Crystal; Space group; Case; Functional; Remark; Surface energy σ [J/m^2]
monoclinic VTiSi4(001) surface; C2/m; 7.1 Å film; DFT-LDA; doubtful: it includes the strain energy of another functional's geometry; 1.7
tetragonal RuTa5(110) surface; P4/mmm; 4.5 Å film; MS-PBEl; doubtful: it includes the strain energy of another functional's geometry; 2.7
trigonal Hf6CN2(11-20) surface; P-31m; 8.3 Å film; HSE06 hybrid DFT; doubtful: it includes the strain energy of another functional's geometry; 2.7
rhombohedral InRh2Ba(11-20) surface; R-3m; 11.5 Å film; HSE06 hybrid DFT; doubtful: it includes the strain energy of another functional's geometry; 0.9
monoclinic V5TaC6(010) surface; C2/m; 13.3 Å film; r2SCAN meta-GGA; -; 3.2
monoclinic NiCoRu2Ge4(010) surface; Cm; 5.6 Å film; vdW-DF-cx; doubtful: it includes the strain energy of another functional's geometry; 1.9
tetragonal Al2Ru(001) surface; I4/mmm; 4.2 Å film; AM05; doubtful: it includes the strain energy of another functional's geometry; 2.0
VMo2; Cmcm; (110) surface, 12.0 Å film; DFT (PBEsol); -; 3.6